Computed values

When trigonal CaZn2As2 [P-3m1, no. 164] is calculated with G0W0@HSE06 with spin-orbit coupling, the inversion energy by G0W0 (negative if inverted) is 1.58 eV and the margin of the class by G0W0 is 1.58 eV. We ran G0W0@HSE06 with spin-orbit coupling on rhombohedral Sc2GeCl2 [R-3m, no. 166] and found that its inversion energy by G0W0 (negative if inverted) is 1.21 eV and its margin of the class by G0W0 is 1.21 eV. When orthorhombic IrGeAs [Pmn2_1, no. 31] is calculated with G0W0@HSE06 with spin-orbit coupling, the inversion energy by G0W0 (negative if inverted) is 1.00 eV. We ran G0W0@HSE06 with spin-orbit coupling on orthorhombic distrontium germanide and found that its inversion energy by G0W0 (negative if inverted) is 1.13 eV and its margin of the class by G0W0 is 1.13 eV. We ran G0W0@HSE06 with spin-orbit coupling on tetragonal LaMgSnH [P4/nmm, no. 129] and found that its inversion energy by G0W0 (negative if inverted) is -0.26 eV and its margin of the class by G0W0 is 0.26 eV. We ran G0W0@HSE06 with spin-orbit coupling on rhombohedral CdIn4P4Se [R3m, no. 160] and found that its inversion energy by G0W0 (negative if inverted) is 1.39 eV. When monoclinic Pb6S5 [C2/m, no. 12] is calculated with G0W0@HSE06 with spin-orbit coupling, the inversion energy by G0W0 (negative if inverted) is -0.13 eV and the margin of the class by G0W0 is 0.07 eV. We ran G0W0@HSE06 with spin-orbit coupling on CdZnSn2Sb4 [I-4] and found that its inversion energy by G0W0 (negative if inverted) is 0.03 eV and its margin of the class by G0W0 is 0.03 eV. We ran G0W0@HSE06 with spin-orbit coupling on HgInPSe [R3m] and found that its inversion energy by G0W0 (negative if inverted) is 0.74 eV. When tetragonal ordered GaSb0.75As0.25 [I-42m, no. 121] is calculated with G0W0@HSE06 with spin-orbit coupling, the inversion energy by G0W0 (negative if inverted) is 0.81 eV and the margin of the class by G0W0 is 0.81 eV. When InBi [F-43m] is calculated with G0W0@HSE06 with spin-orbit coupling, the inversion energy by G0W0 (negative if inverted) is -2.19 eV and the margin of the class by G0W0 is 2.19 eV.